crystal & symmetry & case & functional & remark & result \\
\hline
MnGa & P213 & at 5 GPa & DFT (LDA) & - & magnetic moment 1.1 Bohr magnetons per atom \\
rhombohedral BeZnSe$_{2}$ & R3m & [0001] axis strained uniaxially by +3% & DFT (r2SCAN) & - & calculated smallest valence-to-conduction band gap at the same k-point 2.619 eV \\
orthorhombic Zr$_{2}$MoSi$_{6}$ & C222 & - & DFT (r2SCAN) & - & N(E) within ~0.2 eV of E$_{F}$ 0.240 states/eV per atom \\
Nb2O5 & C2/m & - & PET-OMAD-S (machine-learned potential) & doubtful: a label or description may not fit the structure that was computed & compression modulus 59 GPa \\
orthorhombic MgZn$_{4}$S$_{3}$Te$_{2}$ & Imm2 & - & DFT (r2SCAN) & - & ΔH$_{f}$ -0.9 eV per atom \\
WSTe & F-43m & on the lattice of SnSTe & hybrid DFT (HSE06) & - & N(E) within ~0.4 eV of E$_{F}$ 0.658 states/eV per atom \\
TiTaCSi & Pmm2 & on the lattice of TiVCSi & DFT (r2SCAN) & - & N(E) within ~0.2 eV of E$_{F}$ 0.550 states/eV per atom \\
tetragonal Ti$_{2}$WCu & P4/mmm & - & DFT (r2SCAN) & - & ΔH$_{f}$ -0.1 eV per atom \\
rhombohedral AgNaSn$_{2}$Br$_{6}$ & R3 & constrained to the AgNaSn$_{2}$Cl$_{6}$ lattice & hybrid DFT (HSE06) & - & mean nearest-neighbor separation 2.814 angstrom; mean distance between the bromine site and the 4 closest atoms 2.928 angstrom \\
monoclinic Sn$_{2}$GeSTe$_{2}$ & Cm & - & DFT (r2SCAN) & - & volume 29 A^3/atom \\
monoclinic Cs$_{2}$Al$_{2}$SeS$_{3}$ & Pm & - & DFT-PBEsol & - & polycrystalline shear wave velocity 1.354 km s⁻¹; Debye characteristic temperature from elastic data 139.4 K \\
tetragonal Fr$_{2}$NbSeCl$_{5}$ & I4mm & [001] axis strained uniaxially by +1.5% & PET-MAD-S 1.6 (machine-learned potential) & - & volume 32 A^3/atom \\